First-principles data

## RbYHgO3 [P2_1/m]
DFT-r2SCAN results
computed lowest direct bandgap including spin-orbit interaction: 2.81 eV

## YPd6In [P4/mmm]
DFT-r2SCAN results
average imaginary part of the interband relative permittivity (800–2500 nm): 31